DFT results

According to PET-OMat-S (machine-learned potential), the (110) face of B2 VFe (12.2 Å slab) has an E_surf of 2.39 J m-2.

At the PBEsol level, the (010) face of WMoGeSi3 in Amm2 (6.8 Å slab) shows an E_surf of 2.33 J m-2.

At the SevenNet-l3i5 (machine-learned potential) level, the (010) face of cadmium stannate in Pbam (10.0 Å slab) shows an E_surf of 0.76 J m-2.

At the LDA level, the (11-20) face of Ga5P2As2Sb in R3m (8.1 Å slab) (remark: doubtful: it includes the strain energy of another functional's geometry) shows an E_surf of 0.75 J m-2.

According to SevenNet-l3i5 (machine-learned potential), the (11-20) face of boron phosphide in R-3m (9.7 Å slab) has an E_surf of 1.58 J m-2.

According to LDA, the (010) face of AlBNP in Cm (4.6 Å slab) (remark: doubtful: it includes the strain energy of another functional's geometry) has an E_surf of 1.32 J m-2.

At the PET-OMat-S (machine-learned potential) level, the (110) face of alpha-tungsten monoboride (6.7 Å slab) shows an E_surf of 2.30 J m-2.

At the PET-OMat-S (machine-learned potential) level, the (010) face of zirconium titanate in P21/m (5.4 Å slab) shows an E_surf of 0.87 J m-2.

At the PET-MAD-S 1.6 (machine-learned potential) level, the (010) face of Sn2Sb2Te5 in Cm (9.3 Å slab) shows an E_surf of 0.22 J m-2.

At the PET-MAD-S 1.6 (machine-learned potential) level, the (11-20) surface of TlAuP2 in R3m (4.0 Å film) shows an E_surf of 0.39 J m-2.

According to LDA, the (001) face of Hf3Zr2 in C2/m (7.2 Å slab) (remark: doubtful: it includes the strain energy of another functional's geometry) has an E_surf of 2.05 J m-2.

According to PBE, the (10-10) face of lutetium fluoride in P-3m1 (13.4 Å slab) has an E_surf of 0.28 J m-2.